DFT results

HfTa₄ [Fmmm], constrained to the TiTa₄ lattice by rMS-RPBEl → density of states within about 0.2 eV of the Fermi level 1.399 states/eV per atom
BaCdTiSe₄ [P2₁/m] by DFT (r2SCAN) → volume 29.4 Å³/atom